DFT results

Calculations on a surface Ta atom (bonded to 10 Ta, and to 2 F of the adsorbate; 0.1 Å above the adsorbate-free surface's top heavy atom; one of 3 alike) beside reacted SF6 (split into FS (on Ta) and 5 × F (on Ta)) on bare Ta(110) (coverage 0.81 per nm²) with r²SCAN on r²SCAN+rVV10 geometries (remark: other products may be lower) yield a Bader charge on Ta in the ground state of 0.31 e and a Bader charge of Ta with the core hole (hole charge included) of -0.34 e. Calculations on interstitial Ta diffusion in NbB2 (P6/mmm) with r2SCAN meta-GGA yield a q_Bader(Ta) at the transition state of 0.51 e, a m_Ta at the TS of 0 Bohr magnetons, a saddle-point relaxation volume of 29.0 Å3, a shortest Ta-B interatomic distance at the saddle point of 2.04 Å and a shortest Ta-Nb interatomic distance at the saddle point of 2.63 Å. With r²SCAN on r²SCAN+rVV10 geometries, we obtain for a Ta atom (bonded to 5 N, and to As of the surface) of intact adsorbed Ta(NMe2)5 on bare GaAs(110) surface (coverage 0.74 per nm²) a Bader charge on Ta in the ground state of 2.51 e, a Bader charge of Ta with the core hole (hole charge included) of 2.18 e and an increase in the adsorbate's Bader electron population with the core hole (an overestimate of the charge transfer) of 0.28. Calculations on a Ta dopant on an Al site (Ta_Al) in Al2Au (Fm-3m) with r2SCAN meta-GGA yield a QTAIM atomic charge q(Ta) of 1.39 e, a magnetic moment on the Ta atom of 0 Bohr magnetons, a defect relaxation volume of 4.7 Å3, a nearest Ta–Au separation of 2.63 Å and a nearest Ta–Al separation of 3.02 Å. Calculations on a surface Ta atom (bonded to H and 3 N, and to C and Si of the adsorbate; 0.1 Å above the adsorbate-free surface's top heavy atom) beside reacted SiMe3(NMe2) (split into C4H12NSi (on Ta), CH2 (on Ta) and H (on Ta)) on bare θ-TaN(0001), ending in Ta (coverage 1.12 per nm²) with r²SCAN on r²SCAN+rVV10 geometries (remark: the surface is metastable, as it has a lower form; other products may be lower) yield a Bader charge on Ta in the ground state of 0.90 e and a Bader charge of Ta with the core hole (hole charge included) of 0.23 e. Calculations on a Ta dopant on a Ru site (Ta_Ru) in RuSi (Pm-3m) with r2SCAN meta-GGA yield a QTAIM atomic charge q(Ta) of 0.72 e, a magnetic moment on the Ta atom of 0 Bohr magnetons, a defect relaxation volume of 5.3 Å3, a nearest Ta–Si separation of 2.55 Å and a nearest Ta–Ru separation of 3.00 Å. With r2SCAN meta-GGA, we obtain for interstitial Ta in amorphous W50Si20N30 (relaxed from the largest voids, mean over sites) (remark: a learned potential made the glass) a Bader charge of Ta at rest of 1.51 e, a Bader volume of Ta at rest of 13.0 Å3, a magnetic moment of Ta at rest (not at a saddle point) of 0 Bohr magnetons and a shortest Ta–X distance (X = any atom), relaxed geometry of 2.12 Å. Calculations on a Ta atom (bonded to 5 N at 1.97 to 2.53 Å; 2.0 Å from the defect's centre; in the electrode's outer plane) at an O vacancy (2.0 Å into the monoclinic HfO2(001) from the electrode's outer plane) in a stack of TaN(001)/monoclinic HfO2(001)/TaN(001) with r2SCAN meta-GGA (remark: one small model of the interface; the stack has a lower, rebuilt form; atoms move off their sites) yield a Bader charge on Ta in the ground state of 1.78 e. Calculations on Ta migration by the interstitial mechanism in Pd2Si (P-62m) with r2SCAN meta-GGA yield a Q_Bader(Ta), lowest-energy state of 1.32 e, a μ(Ta) in the lowest-energy state of 0 Bohr magnetons, a relaxation volume in the lowest-energy state of 21.0 Å3, a minimum Ta-Pd distance in the ground state of 2.51 Å and a minimum Ta-Si distance in the ground state of 2.58 Å.